First-principles data

At the r²SCAN level, Sr3Ag3In8 (Immm) shows a bulk modulus of 49 GPa.